Calculated properties

Rb3TaCO8 (space group Cm, #8) was studied in HSE06 hybrid DFT, where its calculated band gap equals 5.8 eV.

Within r2SCAN meta-GGA, Tl2MoBr5I (space group I4mm) is found to have a density of states within about 0.2 eV of the Fermi level of 0.396 states/eV per atom, a spin polarisation near the Fermi level of 100 % and a largest spin moment on one atom of 1.761 μB.